First-principles data

Ag$_3$FeF$_8$(110) surface (P1), top layer 2 F, then F and F, from the bulk band edges / HSE06 hybrid DFT / ionization potential (IP) 9.76 eV